Simulation summary

GaAl2P3 [P3m1], (11-20) surface, 3.9 Å film by DFT (PBEsol) => CBM depth below vacuum 3.85 eV
ordered Ge0.5Si0.5O2 [Cmmm], point defect In_Ge, +1.6% biaxial strain in the (001) plane ({001} in the parent tetragonal cell), 1/4 doping by DFT (PBEsol) => theoretical widest DOS gap near the Fermi level E_F 2.466 eV, theoretical E_gap (HOMO-LUMO) 0.000 eV
pyrite-type PtBi2 [Pa-3] by DFT (PBEsol) => formation energy from the elements -0.23 eV/atom
B33 ZrNi [Cmcm], (001) surface, 10.2 Å film by DFT (PBE) => electron work function 3.88 eV
TaNbC2 [P4/mmm] by PET-OMAD-S (machine-learned potential) => bulk modulus K 290 GPa
ordered Mg0.5Zn0.5O [P3m1], neutral point defect Va_Mg, (0001) biaxial strain ε = +2%, 36-atom cell, relative to the pure elements by DFT (PBE) (remark: doubtful: it includes the strain energy of another functional's geometry) => formation energy E_f 8.52 eV
BiP2V3C6, isolated sheet by r2SCAN meta-GGA (remark: doubtful) => valence band maximum below the vacuum level 5.99 eV
In2Al3P5 [Imm2], (100) surface, 4.0 Å film by DFT (PBEsol) => mean NN distance 2.338 Å, film thickness measured between the outermost atomic centers 2.551 Å, closest atom–atom distance 2.294 Å